Calculated properties

polar orthorhombic Hf0.5Zr0.5O2 (space group 29) with cation-site La at 6.25% and compensating O vacancies on 1.56% of the O sublattice ((111)-oriented film, ε = -2% (biaxial), one Hf15Zr15La2O63 special quasirandom structure, monodomain, x1 along the long cell axis, x3 along P referenced to fluorite) was studied in DFT (r2SCAN) (remark: not checked against measurements), where its stiffness matrix element C11 equals 377 GPa, its stiffness matrix element C22 equals 377 GPa, its stiffness matrix element C33 equals 384 GPa, its stiffness matrix element C23 equals 131 GPa, its stiffness matrix element C13 equals 125 GPa and its stiffness matrix element C12 equals 153 GPa.

Within rev-vdW-DF2, the dissociation of adsorbed (CH3)2NNH2 into adsorbed CH3N(CH2)NH2 and H on Rh(111) is found to have a C-H bond length in the transition state (breaking bond) of 1.45 Å, an absolute value of the transition-state imaginary frequency, frozen slab of 891 1/cm, a net Bader charge on the adsorbate in the activated complex of 0.18 e and a ZPE correction to the forward barrier of -0.16 eV.

Within r2SCAN+rVV10 on rescaled rev-vdW-DF2 geometries, substitutional Ge on the Ni site 3.8 Å below the Ni-terminated δ-Ni2Si(100) surface (indexed with b < a < c, Ge off-site after relaxation) (remark: the same calculation in rev-vdW-DF2 missed its lab check on pure metals; the clean slab may be magnetic; a host atom moved far off its site) is found to have a substitution energy of Ge for Ni relative to solid Ge and ferromagnetic bulk Ni of 1.49 eV.

Within scalar-relativistic Hartree-Fock, a single gas-phase pair of neutral Br and Hg atoms (state: lowest found, energy reference: free atoms) (remark: not checked against measurements) is found to have an energy relative to the separated atoms at R = 1.4 Å of 42.21 eV, an energy relative to the separated atoms at R = 1.5 Å of 27.72 eV, an energy relative to the separated atoms at R = 1.6 Å of 18.04 eV, an energy relative to the separated atoms at R = 1.8 Å of 7.169 eV, an energy relative to the separated atoms at R = 2 Å of 2.319 eV and an energy relative to the separated atoms at R = 2.2 Å of 0.289 eV.

A Si dopant on a P site (Si_P) in cubic InP in No. 216 (defects of charge -1 at 1 × 10²⁰ cm⁻³, no scattering by free electrons or holes) was studied in r2SCAN + T-matrix and Boltzmann transport (remark: this method missed its lab check on dopants that give free carriers; the defect's scattering is probably a little low; the change in the bonds probably reaches beyond the atoms calculated), where its phonon thermal conductivity at 300 K with mean free paths limited to 20 nm by boundary scattering equals 4.61 W/m-K, its phonon thermal conductivity at 300 K with mean free paths limited to 100 nm by boundary scattering equals 12.1 W/m-K and its phonon thermal conductivity at 300 K with mean free paths limited to 1000 nm by boundary scattering equals 29.1 W/m-K.

Within PBE0-D3(BJ)//ωB97X-D3(BJ), electron-impact cracking of AlFCl2 gas to AlFCl⁺ + Cl + 2e⁻ (remark: not checked against measurements) is found to have a 0 K thermochemical limit for the reaction of 13.15 eV.

the gas-phase reaction Si(nPr)(OMe)3 → Si(OMe)3 + nPr was studied in a collision-limit estimate on CCSD(T)//PBE0-D3(BJ) (remark: not checked against measurements), where its log10 of the upper-bound first-order rate constant (s⁻¹) in the high-pressure limit at 200 °C equals -23.0, its log10 of the upper-bound first-order rate constant (s⁻¹) in the high-pressure limit at 300 °C equals -15.5 and its log10 of the upper-bound first-order rate constant (s⁻¹) in the high-pressure limit at 400 °C equals -10.1.

Within HSE06 on r2SCAN geometries, an O atom (bonded to 1 In, 1 Ga and 1 Zn; 2.75 Å from the defect) at an O vacancy holding two H (charge +2; as one H on metal and a hydroxyl; the missing O was bonded to 2 In and 1 Zn; nearest metals In at 2.1 Å, In at 2.1 Å, Zn at 2.6 Å, Zn at 3.6 Å and Zn at 3.6 Å) in underdense amorphous InGaZnO4 of density 5.53 g/cm³ (remark: such values missed their lab check; a learned potential made the glass) is found to have a C_Q(¹⁷O) of 5.60 MHz.

Ag-doped Σ7 (321)[-111] symmetric tilt grain boundary in fcc Cu (on a Cu site at a distance of 0.5 Å from the grain boundary plane, 1 solute atom per 0.96 nm² of boundary) was studied in DFT (r2SCAN) (remark: this method missed its lab check), where its E_seg relative to a substitutional site in bulk Cu (negative if bound) equals -0.31 eV.

An N atom (bonded to 2 C and Ta; one of 5 alike) of intact adsorbed Ta(NMe2)5 on Ru(0001) surface with a 1/4 ML p(2×2) oxygen adlayer in hcp hollow sites (θ = 0.99 nm⁻²) was studied in PBEsol ΔSCF on r2SCAN+rVV10 geometries (remark: its lab check passed, but had no case like this; the hole is probably overscreened in this small cell), where its N 1s core-electron binding energy (CEBE) from E_F on a scale anchored to one measured line equals 397.97 eV.

Within DFT (r2SCAN), F-43m SiGe containing 3.7×10²⁰ cm⁻³ of B_Ge defects (1.56% of Ge sites) (ordered alloy, neutral dopants in a periodic supercell, undoped r2SCAN lattice parameters, -43m site symmetry) (remark: not checked against measurements) is found to have a mean B nearest-neighbour bond length of 2.096 Å, a B off-centering distance of 0.00 Å and a mean NN distance d_NN of the replaced atom (undoped host) of 2.402 Å.

Within rev-vdW-DF2, the reaction NH* → H* + N* on N-terminated ε-TaN(10-11) (remark: not checked against measurements) is found to have an energy change of the surface reaction, each species adsorbed on its own of -0.04 eV.

a single gas-phase pair of neutral S and Ag atoms (state: lowest found, energy reference: free atoms) was studied in scalar-relativistic LDA (remark: not checked against measurements), where its energy relative to the separated atoms at R = 0.6 Å equals 786.8 eV, its energy relative to the separated atoms at R = 0.7 Å equals 477.9 eV, its energy relative to the separated atoms at R = 0.8 Å equals 285.8 eV, its energy relative to the separated atoms at R = 0.9 Å equals 170.4 eV, its energy relative to the separated atoms at R = 1 Å equals 103.5 eV and its energy relative to the separated atoms at R = 1.1 Å equals 63.81 eV.

Within PBEsol ΔSCF on r2SCAN+rVV10 geometries, a surface Sn atom (bonded to 5 O, and to O of the adsorbate; 1.4 Å below the adsorbate-free surface's top heavy atom) beside the adsorbed product of the step MoO2Cl2 → MoO2Cl* + Cl* on bare SnO2 rutile (110) surface (θ = 0.78 nm⁻²) (remark: its lab check passed, but had no case like this; its calibration, in a metal, may not carry over; the product may have lower forms) is found to have a Sn 3d5/2 core-electron binding energy (CEBE) from the adsorbate-free substrate's vacuum level on a scale anchored to one measured line of 493.01 eV.

the gas-phase dissociative ionization e⁻ + CFClBrI → CFClBr + I⁺ + 2 e⁻ was studied in PBE0-D3(BJ)//ωB97X-D3(BJ), where its 0 K thermochemical limit for the reaction equals 12.14 eV.

Within B3LYP-D4/C-PCM with no outer waters, the [Bi(C2H8NO)(OH)(H2O)5]3+ cation in aqueous media (distorted pentagonal bipyramidal, singlet, ligand bound by 1 alcohol OH, protonated at amine N and coordinated alcohol O; ligand, in any protonation state: ethanolamine) is found to have a bond length from Bi to the ligand's alcohol OH of 2.519 Å, a length of the Bi–O(H) bond of 2.145 Å, a min. Bi–water bond length of 2.473 Å and a Bi–H2O bond length (max) of 2.823 Å.

HCOOH on the dehydroxylated, siloxane-bridged α-quartz SiO2(0001) surface (0.70 intact molecules per nm²) was studied in ωB97M-V//r2SCAN+rVV10 (remark: not checked against measurements), where its energy of adsorption, negative when adsorption is favorable equals -0.36 eV.

Within hybrid DFT (HSE06), Se on C's site in 3C-SiC in F-43m (in its lowest form at each charge) (remark: not checked against measurements) is found to have a relaxation volume ΔV_rel of the +2 charge state, Fermi energy at the valence band edge of 13.2 Å³, a charge-state +2 relaxation volume, Fermi level pinned to the conduction band edge of 12.4 Å³, a rate of change of the formation energy with equibiaxial tensile strain in (001), charge +2, Fermi level at the top of the valence band of -254 meV/% and a ∂E_form/∂ε for [110] uniaxial loading with free lateral relaxation, tensile strain positive, charge +2, Fermi energy at the VBM of -134 meV/%.

Within r2SCAN+rVV10 with HSE06 band edges, interstitial C (C_i) in hexagonal CdS (remark: a lower state may be missing; an unsure finite-size correction; a charge may not be stable) is found to have a trap level E_t − E_v (3+/2+) of 0.48 eV and a trap depth E_c − E_t (3+/2+) of 1.75 eV.

Within transition-state theory on ωB97M-V//PBE0-D3(BJ), the gas-phase reaction Ti(OiPr)4 + SiH4 → TiH(OiPr)3 + SiH3(OiPr) (remark: not checked against measurements; the saddle lies below the separated products; a lower saddle may have been missed) is found to have a log10 of the pseudo-first-order rate coefficient (s⁻¹) at 200 °C under 100 Pa of the co-reactant of -4.5, a log10 of the pseudo-first-order rate coefficient (s⁻¹) at 300 °C under 100 Pa of the co-reactant of -3.4 and a log10 of the pseudo-first-order rate coefficient (s⁻¹) at 400 °C under 100 Pa of the co-reactant of -2.6.

A P dopant on a Si site (P_Si) in hafnon (HfSiO4) (spin-polarized, total moment 0 μB at charge state -1 and 1 μB at charge state -2) was studied in hybrid DFT (HSE06) (remark: it has rearranged away from the named sites; one charge is never the lowest (negative U); such values missed their lab check), where its ΔE_rel at q = -1, initial geometry q = -2 equals 2.46 eV, its Huang–Rhys factor in charge state -1, starting from the geometry of charge state -2 equals 57, its effective phonon energy ħΩ in charge state -1, along the -1/-2 configuration coordinate equals 40 meV, its effective phonon energy ħΩ in charge state -2, along the -1/-2 configuration coordinate equals 39 meV and its full width at half maximum of the emission band at 0 K for hole capture at charge -2 equals 0.65 eV.

a rutile TiO2 supercell (8 formula units) with 4 Ce substituting for Ti (one quasi-random cell, stress-free, space group P1, the ideal rutile cell's axes a ≤ b, single domain at 0 K and fixed strain) was studied in r2SCAN+rVV10 with PBEsol's Born charges and ε∞ (remark: this method missed its lab check; the rutile cell is partly reconstructed; the cell is polar, so this may be a frozen ferroelectric's response; undoped rutile TiO2 comes out much too soft), where its mean static dielectric constant ε_0 equals 35.8, its zero-frequency relative permittivity along a equals 33.8, its b-axis static k value equals 33.6 and its static relative permittivity along the c axis equals 39.9.

Within PBEsol + dilute-defect thermodynamics with r2SCAN vibrations, Al on the Pt site (Al_Pt) in PtAl in No. 198 (remark: not checked against measurements) is found to have a log10 c_eq (per lattice site) at 400 °C, stoichiometric composition of -15.1, a log10 of the equilibrium defect concentration per lattice site at 400 °C with 0.2 at.% excess Al of -2.7 and a log10 of the equilibrium defect concentration per lattice site at 400 °C with 0.2 at.% excess Pt of -23.7.

Within hybrid DFT (HSE06), a Cr dopant on a Hf site (Cr_Hf) in o-HfO2 in No. 29 (remark: this method missed its lab check on levels) is found to have a full width at half maximum of the emission band at 300 K for hole capture at charge -2 of 0.74 eV.